r2SCAN gives Zn2Ag5Y in Immm, orthorhombic a bulk modulus of 87 GPa.